First-principles data

compound & system & method & remark & ¹⁷O C_Q [MHz] & asymmetry parameter η of the electric field gradient tensor \\
\hline
a-InGaZnO4 (cooling rate 270 K/ps) & O atom (bonded to 2 In, 1 Ga and 1 Zn; 3.70 Å from the defect) at interstitial H (charge -1; as H on metal; nearest metals Ga at 1.6 Å, Zn at 2.3 Å, Zn at 2.5 Å, In at 3.1 Å and Ga at 3.1 Å) & r2SCAN meta-GGA & such values missed their lab check; a learned potential made the glass; usually not the lowest form at this charge & 1.66 & 0.72 \\